With GLLB-SC, we obtain for a 2D sheet of BiSbSeTe2 (bilayer, 180° twist, Te on top of Te) a calculated band gap of 0.82 eV.
With HSE06@PBE, we obtain for trigonal MgCdSe2 (P3m1) a calculated band gap of 2.10 eV.
With PBE+D3(BJ), we obtain for a 2D sheet of SnZnTe2 (2L, θ = 0°, Te-over-hollow registry) a calculated band gap of 0.24 eV.
Calculations on monoclinic Zn2SeS (Cm) with r2SCAN meta-GGA yield a calculated band gap of 2.22 eV.
With PBE+D3, we obtain for tetragonal strontium dioxide (SrO2) (I4/mmm) a calculated band gap of 2.77 eV.
With r2SCAN+D3(BJ)-ATM, we obtain for a 2D sheet of InGaSTe (bilayer, one layer rotated by 180°, S directly above Ga) a calculated band gap of 1.44 eV.
Calculations on a 2D sheet of GeBrI (bilayer, one layer rotated by 180°, I directly above Br) with GLLB-SC yield a calculated band gap of 3.22 eV.
With PW91, we obtain for iridium (Ir) a calculated band gap of 0.00 eV. Measurements on Ir (Fm-3m) find a band gap of 0 eV (fcc, a metal, no gap).
Calculations on monoclinic HfZrCN (Pm) ((2,2) superlattice) with WC yield a calculated band gap of 0.00 eV.
Calculations on monoclinic SnGePAs (Cm) with GGA-PBE yield a calculated band gap of 0.00 eV.
Calculations on orthorhombic MnCrN2F2 (Cmm2) ((2,2) superlattice) with HSE06 hybrid DFT yield a calculated band gap of 0.00 eV.
With rVV10, we obtain for a 2D sheet of niobium(IV) sulfide (NbS2) (parallel-stacked bilayer, S on top of S) a calculated band gap of 0.00 eV.
Calculations on tetragonal GeC3 (P-4m2) with GW (G₀W₀@PBE) yield a calculated band gap of 2.12 eV.
With GLLB-SC, we obtain for monoclinic Mg2Zn2S3Se (Cm) ((4,4) superlattice) a calculated band gap of 3.99 eV.
Calculations on GaBP2O8 (P-4) (1 + 1 superlattice) with GW (G₀W₀@PBEsol) yield a calculated band gap of 8.59 eV.
Calculations on monoclinic IrCo2Pt (C2/m) with DFT-LDA yield a calculated band gap of 0.00 eV.